DFT results

* MgI$_{2}$, 2D sheet: hybrid DFT (HSE06) theoretical E$_{g}$^dir 5.285 eV
* chalcopyrite AgInTe$_{2}$: hybrid DFT (HSE06) theoretical E$_{g}$^dir 0.521 eV; vs measured: smallest direct gap 1.12 eV (300 K, absorption)
* LiAg3Cl4 in C2/m: HSE06@PBE theoretical E$_{g}$^dir 2.950 eV
* KCdSb in P4/nmm, no. 129, -2% equibiaxial strain in (001): B3LYP theoretical E$_{g}$^dir 0.785 eV